First-principles data

[DFT-r2SCAN] VCuGa (Cmcm), no spin: cell volume per atom = 13 Å³/atom
[DFT-r2SCAN] CsNi3Sn5 (P6/mmm): cell volume per atom = 26 Å³/atom